{"formula": "BiScSe3", "sg": "P21/m", "xc": "Boltzmann equation in r²SCAN+rVV10", "off-diagonal share of the phonon thermal conductivity at 300 K (r2SCAN including dispersion interactions) [%]": 6.90, "lattice thermal conductivity anisotropy ratio κ_max/κ_min at 300 K (BTE, r2SCAN)": 2.64, "minimum principal component of κph(300 K) from the BTE at the r²SCAN level [W/(m·K)]": 1.09, "mean phonon Γ/ω (r2SCAN+vdW, 300 K) [%]": 2.6, "average lattice thermal conductivity at 300 K from the Boltzmann transport equation with r2SCAN [W/(m·K)]": 1.97}
{"formula": "CdSiAsP", "sg": "I212121", "xc": "Boltzmann equation in r²SCAN+rVV10", "off-diagonal share of the phonon thermal conductivity at 300 K (r2SCAN including dispersion interactions) [%]": 0.83, "lattice thermal conductivity anisotropy ratio κ_max/κ_min at 300 K (BTE, r2SCAN)": 1.11, "minimum principal component of κph(300 K) from the BTE at the r²SCAN level [W/(m·K)]": 8.21, "mean phonon Γ/ω (r2SCAN+vdW, 300 K) [%]": 1.0, "average lattice thermal conductivity at 300 K from the Boltzmann transport equation with r2SCAN [W/(m·K)]": 8.74}
{"formula": "Cs2Mg3Te4", "sg": "Ibam", "xc": "Boltzmann equation in r²SCAN+rVV10", "off-diagonal share of the phonon thermal conductivity at 300 K (r2SCAN including dispersion interactions) [%]": 13.11, "lattice thermal conductivity anisotropy ratio κ_max/κ_min at 300 K (BTE, r2SCAN)": 1.43, "minimum principal component of κph(300 K) from the BTE at the r²SCAN level [W/(m·K)]": 0.64, "mean phonon Γ/ω (r2SCAN+vdW, 300 K) [%]": 2.1, "average lattice thermal conductivity at 300 K from the Boltzmann transport equation with r2SCAN [W/(m·K)]": 0.80}
{"formula": "KGe3As3", "sg": "Pnma", "xc": "Boltzmann equation in r²SCAN+rVV10", "off-diagonal share of the phonon thermal conductivity at 300 K (r2SCAN including dispersion interactions) [%]": 4.19, "lattice thermal conductivity anisotropy ratio κ_max/κ_min at 300 K (BTE, r2SCAN)": 13.08, "minimum principal component of κph(300 K) from the BTE at the r²SCAN level [W/(m·K)]": 0.42, "mean phonon Γ/ω (r2SCAN+vdW, 300 K) [%]": 1.3, "average lattice thermal conductivity at 300 K from the Boltzmann transport equation with r2SCAN [W/(m·K)]": 2.41}
{"formula": "AgZnInSe3", "sg": "Cm", "xc": "Boltzmann equation in r²SCAN+rVV10", "off-diagonal share of the phonon thermal conductivity at 300 K (r2SCAN including dispersion interactions) [%]": 7.74, "lattice thermal conductivity anisotropy ratio κ_max/κ_min at 300 K (BTE, r2SCAN)": 1.26, "minimum principal component of κph(300 K) from the BTE at the r²SCAN level [W/(m·K)]": 1.26, "mean phonon Γ/ω (r2SCAN+vdW, 300 K) [%]": 4.6, "average lattice thermal conductivity at 300 K from the Boltzmann transport equation with r2SCAN [W/(m·K)]": 1.38}
{"formula": "KDyCdTe3", "sg": "Cmcm", "xc": "Boltzmann equation in r²SCAN+rVV10", "off-diagonal share of the phonon thermal conductivity at 300 K (r2SCAN including dispersion interactions) [%]": 9.42, "lattice thermal conductivity anisotropy ratio κ_max/κ_min at 300 K (BTE, r2SCAN)": 4.04, "minimum principal component of κph(300 K) from the BTE at the r²SCAN level [W/(m·K)]": 0.37, "mean phonon Γ/ω (r2SCAN+vdW, 300 K) [%]": 3.0, "average lattice thermal conductivity at 300 K from the Boltzmann transport equation with r2SCAN [W/(m·K)]": 0.95}
{"formula": "In5As3S3", "sg": "Pmm2", "xc": "Boltzmann equation in r²SCAN+rVV10", "off-diagonal share of the phonon thermal conductivity at 300 K (r2SCAN including dispersion interactions) [%]": 1.94, "lattice thermal conductivity anisotropy ratio κ_max/κ_min at 300 K (BTE, r2SCAN)": 2.72, "minimum principal component of κph(300 K) from the BTE at the r²SCAN level [W/(m·K)]": 2.32, "mean phonon Γ/ω (r2SCAN+vdW, 300 K) [%]": 1.7, "average lattice thermal conductivity at 300 K from the Boltzmann transport equation with r2SCAN [W/(m·K)]": 4.00}
{"formula": "Ba2GaGeN", "sg": "P21/m", "xc": "Boltzmann equation in r²SCAN+rVV10", "off-diagonal share of the phonon thermal conductivity at 300 K (r2SCAN including dispersion interactions) [%]": 3.84, "lattice thermal conductivity anisotropy ratio κ_max/κ_min at 300 K (BTE, r2SCAN)": 1.99, "minimum principal component of κph(300 K) from the BTE at the r²SCAN level [W/(m·K)]": 1.94, "mean phonon Γ/ω (r2SCAN+vdW, 300 K) [%]": 2.1, "average lattice thermal conductivity at 300 K from the Boltzmann transport equation with r2SCAN [W/(m·K)]": 2.79}
{"formula": "Cu2CdGeTe2S2", "sg": "C2", "xc": "Boltzmann equation in r²SCAN+rVV10", "off-diagonal share of the phonon thermal conductivity at 300 K (r2SCAN including dispersion interactions) [%]": 1.93, "lattice thermal conductivity anisotropy ratio κ_max/κ_min at 300 K (BTE, r2SCAN)": 1.18, "minimum principal component of κph(300 K) from the BTE at the r²SCAN level [W/(m·K)]": 3.59, "mean phonon Γ/ω (r2SCAN+vdW, 300 K) [%]": 2.1, "average lattice thermal conductivity at 300 K from the Boltzmann transport equation with r2SCAN [W/(m·K)]": 4.00}
{"formula": "Ga3AlN4", "sg": "Pm", "xc": "Boltzmann equation in r²SCAN+rVV10", "off-diagonal share of the phonon thermal conductivity at 300 K (r2SCAN including dispersion interactions) [%]": 0.05, "lattice thermal conductivity anisotropy ratio κ_max/κ_min at 300 K (BTE, r2SCAN)": 1.31, "minimum principal component of κph(300 K) from the BTE at the r²SCAN level [W/(m·K)]": 130.54, "mean phonon Γ/ω (r2SCAN+vdW, 300 K) [%]": 0.3, "average lattice thermal conductivity at 300 K from the Boltzmann transport equation with r2SCAN [W/(m·K)]": 146.17}